{"compound": "freestanding (001)-oriented ZrO2 thin film 6 cation layers thick, cut from the ferroelectric orthorhombic Pca2_1 phase", "system": "polarization along the c axis, 1×2 cell, 2 added OH⁻ ions on the positive face and 2 added H⁺ ions on the negative face, 1 Y_Zr with 1 H_i in the 53 Å² cell, dopants in the outer cation layer of the negative polar surface", "method": "one-shot HSE06 on r2SCAN+rVV10 orbitals and geometries", "remark": "the same calculation in r2SCAN+rVV10 missed its lab check", "E_seg (vs. film center, negative = favorable) [eV per Y]": -1.292}